DFT results

At the HSE06 (partly with r2SCAN force constants) + T-matrix and Boltzmann transport level, Ca on Si's site in 3C-SiC [F-43m] (charge -1, 1 unpaired electron, no free-carrier scattering, 1e20 defects/cm³) (remark: the same calculation in r2SCAN missed its lab check on dopants that give free carriers; the defect's scattering is probably a little low; leaves out scattering by the defect's spin or reorientation; may not be converged in the phonon mesh; from a small supercell, whose images affect the defect strongly) shows a lattice thermal conductivity at 300 K with a boundary scattering length of 20 nm of 30.2 W/m-K, a lattice thermal conductivity at 300 K with a boundary scattering length of 100 nm of 64.8 W/m-K and a lattice thermal conductivity at 300 K with a boundary scattering length of 1000 nm of 105 W/m-K. According to HSE06 (partly with r2SCAN force constants) + T-matrix and Boltzmann transport, C_N in AlN (neutral, 1 unpaired electron, 1e20 defects/cm³, averaged over directions) (remark: the same calculation in r2SCAN missed its lab check; leaves out scattering by the defect's spin or reorientation; from a small supercell, whose images affect the defect strongly) has a lattice thermal conductivity κL at 300 K in the mass-only approximation for defect scattering of 339 W/m-K and a lattice thermal conductivity κL at 300 K including only the force-constant perturbation of the defect of 150 W/m-K. At the r2SCAN + T-matrix and Boltzmann transport level, W_Zn in ZnInGaO4 [R3m] (ordered model, charge +4, no free-carrier scattering, 1e20 defects/cm³, averaged over directions) (remark: this method missed its lab check on dopants that give free carriers; the defect's scattering is probably a little low; the real, disordered material conducts heat much less well) shows a lattice thermal conductivity κL at 300 K including only the force-constant perturbation of the defect of 16.6 W/m-K. At the r2SCAN + T-matrix and Boltzmann transport level, As_O in monoclinic Ga2O3 (threefold (two tetrahedral Ga neighbors) O site, charge -1, As relaxed off the site, no free-carrier scattering, averaged over directions) (remark: this method missed its lab check on dopants that give free carriers; the defect's scattering is probably a little low) shows a phononic thermal conductivity at 300 K with 1 × 10¹⁷ defects per cubic centimeter of 18.7 W/m-K, a phonon heat conductivity for 1 × 10¹⁸ defects per cubic centimetre at 300 K of 18.6 W/m-K, a phonon contribution to the thermal conductivity at 300 K with 1 × 10¹⁹ defects per cm³ of 17.9 W/m-K, a lattice thermal conductivity κL (300 K, 1e20 defects/cm³) of 13.8 W/m-K and a κph (T = 300 K, n_def = 1 × 10²¹ cm⁻³) of 6.91 W/m-K. According to HSE06 (partly with r2SCAN force constants) + T-matrix and Boltzmann transport, F_N in GaN (neutral, F relaxed off the site, like an interstitial beside a vacancy, averaged over directions) (remark: the same calculation in r2SCAN missed its lab check; rough, as an atom is too loosely held to be harmonic) has a phononic thermal conductivity at 300 K with 1 × 10¹⁷ defects per cubic centimeter of 237 W/m-K, a phonon heat conductivity for 1 × 10¹⁸ defects per cubic centimetre at 300 K of 226 W/m-K, a phonon contribution to the thermal conductivity at 300 K with 1 × 10¹⁹ defects per cm³ of 175 W/m-K and a lattice thermal conductivity κL (300 K, 1e20 defects/cm³) of 78.1 W/m-K. According to PBEsol (partly with r2SCAN force constants) + T-matrix and Boltzmann transport, Bi on Si's site in zinc-blende GeSi [F-43m] (ordered model, charge +1, no free-carrier scattering, 1e20 defects/cm³) (remark: the same calculation in r2SCAN missed its lab check on dopants that give free carriers; from a small supercell, whose images affect the defect strongly; the real, disordered material conducts heat much less well) has a lattice thermal conductivity κL at 300 K in the mass-only approximation for defect scattering of 38.3 W/m-K and a lattice thermal conductivity κL at 300 K including only the force-constant perturbation of the defect of 74.3 W/m-K. According to HSE06 (partly with r2SCAN force constants) + T-matrix and Boltzmann transport, Be_C in C [Fd-3m] (charge -2, no free-carrier scattering) (remark: the same calculation in r2SCAN missed its lab check on dopants that give free carriers; from a small supercell, whose images affect the defect strongly) has a phononic thermal conductivity at 300 K with 1 × 10¹⁷ defects per cubic centimeter of 2610 W/m-K, a phonon heat conductivity for 1 × 10¹⁸ defects per cubic centimetre at 300 K of 2580 W/m-K, a phonon contribution to the thermal conductivity at 300 K with 1 × 10¹⁹ defects per cm³ of 2330 W/m-K, a lattice thermal conductivity κL (300 K, 1e20 defects/cm³) of 1500 W/m-K and a κph (T = 300 K, n_def = 1 × 10²¹ cm⁻³) of 675 W/m-K. At the HSE06 (partly with r2SCAN force constants) + T-matrix and Boltzmann transport level, C on As's site in zinc-blende GaAs [F-43m] (charge -1, no free-carrier scattering) (remark: the same calculation in r2SCAN missed its lab check on dopants that give free carriers; the defect's scattering is probably a little low) shows a phononic thermal conductivity at 300 K with 1 × 10¹⁷ defects per cubic centimeter of 46.2 W/m-K, a phonon heat conductivity for 1 × 10¹⁸ defects per cubic centimetre at 300 K of 45.9 W/m-K, a phonon contribution to the thermal conductivity at 300 K with 1 × 10¹⁹ defects per cm³ of 43.5 W/m-K, a lattice thermal conductivity κL (300 K, 1e20 defects/cm³) of 32.9 W/m-K and a κph (T = 300 K, n_def = 1 × 10²¹ cm⁻³) of 16.5 W/m-K. According to r2SCAN + T-matrix and Boltzmann transport, As_O in wurtzite BeO (charge -1, no free-carrier scattering, averaged over directions) (remark: this method missed its lab check on dopants that give free carriers; the defect's scattering is probably a little low; the change in the bonds probably reaches beyond the atoms calculated) has a phononic thermal conductivity at 300 K with 1 × 10¹⁷ defects per cubic centimeter of 353 W/m-K, a phonon heat conductivity for 1 × 10¹⁸ defects per cubic centimetre at 300 K of 345 W/m-K, a phonon contribution to the thermal conductivity at 300 K with 1 × 10¹⁹ defects per cm³ of 289 W/m-K, a lattice thermal conductivity κL (300 K, 1e20 defects/cm³) of 133 W/m-K and a κph (T = 300 K, n_def = 1 × 10²¹ cm⁻³) of 36.0 W/m-K. According to r2SCAN + T-matrix and Boltzmann transport, P on As's site in cubic BAs [F-43m] (neutral) (remark: this method missed its lab check) has a phononic thermal conductivity at 300 K with 1 × 10¹⁷ defects per cubic centimeter of 1440 W/m-K, a phonon heat conductivity for 1 × 10¹⁸ defects per cubic centimetre at 300 K of 1320 W/m-K, a phonon contribution to the thermal conductivity at 300 K with 1 × 10¹⁹ defects per cm³ of 788 W/m-K, a lattice thermal conductivity κL (300 K, 1e20 defects/cm³) of 263 W/m-K and a κph (T = 300 K, n_def = 1 × 10²¹ cm⁻³) of 96.1 W/m-K. At the PBEsol (partly with r2SCAN force constants) + T-matrix and Boltzmann transport level, C on In's site in zinc-blende InAs [F-43m] (charge +1, no free-carrier scattering, 1e20 defects/cm³) (remark: the same calculation in r2SCAN missed its lab check on dopants that give free carriers; the defect's scattering is probably a little low; from a small supercell, whose images affect the defect strongly; the host's gap nearly or wholly closes in this functional) shows a lattice thermal conductivity κL at 300 K including only the force-constant perturbation of the defect of 13.7 W/m-K. At the PBEsol (partly with r2SCAN force constants) + T-matrix and Boltzmann transport level, Mg_i in Si (charge +2, no free-carrier scattering) (remark: the same calculation in r2SCAN missed its lab check on dopants that give free carriers) shows a phononic thermal conductivity at 300 K with 1 × 10¹⁷ defects per cubic centimeter of 131 W/m-K, a phonon heat conductivity for 1 × 10¹⁸ defects per cubic centimetre at 300 K of 131 W/m-K, a phonon contribution to the thermal conductivity at 300 K with 1 × 10¹⁹ defects per cm³ of 125 W/m-K, a lattice thermal conductivity κL (300 K, 1e20 defects/cm³) of 96.0 W/m-K and a κph (T = 300 K, n_def = 1 × 10²¹ cm⁻³) of 49.9 W/m-K. According to PBEsol (partly with r2SCAN force constants) + T-matrix and Boltzmann transport, O_N in β-Si3N4 (2c (on the threefold axis) N site, charge +1, no free-carrier scattering, 1e20 defects/cm³, averaged over directions) (remark: the same calculation in r2SCAN missed its lab check on dopants that give free carriers; the defect's scattering is probably a little low; this method makes the pure crystal's conductivity far too high) has a lattice thermal conductivity κL at 300 K including only the force-constant perturbation of the defect of 150 W/m-K. According to r2SCAN + T-matrix and Boltzmann transport, Hf_Al in α-Al2O3 (charge +1, no free-carrier scattering, averaged over directions) (remark: this method missed its lab check on dopants that give free carriers; the defect's scattering is probably a little low; may not be converged in the phonon mesh) has a phononic thermal conductivity at 300 K with 1 × 10¹⁷ defects per cubic centimeter of 39.5 W/m-K, a phonon heat conductivity for 1 × 10¹⁸ defects per cubic centimetre at 300 K of 39.0 W/m-K, a phonon contribution to the thermal conductivity at 300 K with 1 × 10¹⁹ defects per cm³ of 36.3 W/m-K, a lattice thermal conductivity κL (300 K, 1e20 defects/cm³) of 26.6 W/m-K and a κph (T = 300 K, n_def = 1 × 10²¹ cm⁻³) of 11.2 W/m-K. According to PBEsol (partly with r2SCAN force constants) + T-matrix and Boltzmann transport, C_Mg in MgO (charge +2, C relaxed off the site, no free-carrier scattering, 1e20 defects/cm³) (remark: the same calculation in r2SCAN missed its lab check on dopants that give free carriers; the defect's scattering is probably a little low) has a lattice thermal conductivity κL at 300 K including only the force-constant perturbation of the defect of 34.9 W/m-K. At the r2SCAN + T-matrix and Boltzmann transport level, Ni on Zn's site in wurtzite ZnO [P63mc] (charge +1, 3 unpaired electrons, no free-carrier scattering, 1e20 defects/cm³, averaged over directions) (remark: this method missed its lab check on dopants that give free carriers; leaves out scattering by the defect's spin or reorientation) shows a lattice thermal conductivity κL at 300 K in the mass-only approximation for defect scattering of 47.9 W/m-K.